crystal & space group & theory & remark & formation energy per atom [eV atom⁻¹] \\
\hline
tetragonal MoCoGa & I4mm & r2SCAN+rVV10 & doubtful: it includes the strain energy of another functional's geometry & -0.08 \\